Simulation summary

Formula & Space group & Case & Functional & Remark & Surface energy σ [J/m^2] \\
\hline
(110) cubic intermetallic NbRhCoGa surface & F-43m, no. 216 & 10.7 Å film & DFT-HSE06 & doubtful: it includes the strain energy of another functional's geometry & 2.43 \\
(100) monoclinic intermetallic Y3Ag8 surface & C2/m, no. 12 & 9.1 Å film & MACE-MPA-0 (machine-learned potential) & - & 0.93 \\
tetragonal indium tin selenide (InSn2Se4) & I-42d, no. 122 & (110) surface plane, 7.0 Å film & DFT-r2SCAN & - & 0.30 \\
(101) tetragonal intermetallic NbNi surface & P4/mmm, no. 123 & 13.2 Å film & DFT-r2SCAN & - & 2.38 \\
ScInN2 & P3m1 & (11-20) surface, 3.6 Å film & DFT-HSE06 & - & 1.42 \\
orthorhombic scandium zirconium nitride (Sc2ZrN3) & Immm, no. 71 & (001) surface plane, 19.1 Å film & MS-B86bl & doubtful: it includes the strain energy of another functional's geometry & 2.56 \\
(100) monoclinic intermetallic Ca2Pd2Bi surface & C2/c, no. 15 & 19.4 Å film & DFT-r2SCAN & - & 0.81 \\
rhombohedral rubidium thallium iodide (RbTlI2) & R3m, no. 160 & (11-20) surface plane, 14.7 Å film & MACE-MPA-0 (machine-learned potential) & - & 0.13 \\
Mg7In2 & P-31m & (0001) surface, 7.8 Å film & WC & - & 0.69 \\
SrCaZn2Si2 & P-3m1 & (11-20) surface, 4.2 Å film & HISS & doubtful: it includes the strain energy of another functional's geometry & 1.01 \\
triclinic mercury thallium sulfide (HgTl4S2) & P-1, no. 2 & (100) surface plane, 3.9 Å film & DFT-PBEsol & - & 0.23 \\
monoclinic rubidium lithium zinc oxide (RbLiZnO2) & C2/m, no. 12 & (100) surface plane, 14.3 Å film & DFT-PBEsol & - & 0.58 \\
W2B3 & Imm2 & (010) surface, 12.3 Å film & DFT-HSE06 & doubtful: it includes the strain energy of another functional's geometry & 3.76 \\
(110) tetragonal intermetallic Ti2TaZn surface & P4/mmm, no. 123 & 4.5 Å film & BEEF-vdW & doubtful: it includes the strain energy of another functional's geometry & 1.94 \\
hcp Ba & P63/mmc & (0001) surface, 10.7 Å film & DFT (LDA) & - & 0.42 \\
(001) orthorhombic intermetallic Ta5NbW6 surface & Immm, no. 71 & 6.8 Å film & PET-MAD-S 1.6 (machine-learned potential) & - & 3.08 \\